At the DFT (PBEsol) level, a chlorine-on-oxygen substitution in osmium trioxide [Pm3̄m, No. 221] (sublattice concentration 1/24) (remark: doubtful) shows a density of states within about 0.4 eV of the Fermi level of 0.444 states/eV per atom.
At the DFT (PBEsol) level, LaAu intermetallic [Cmcm, No. 63] (-0.5% biaxial strain in the (001) plane) shows a density of states within about 0.4 eV of the Fermi level of 0.822 states/eV per atom.